Simulation summary

Formula  Symmetry  Functional  Magnetic moment [μB/atom]
intermetallic MnFe₄Co₂Pd  No. 131  r2SCAN meta-GGA  2.44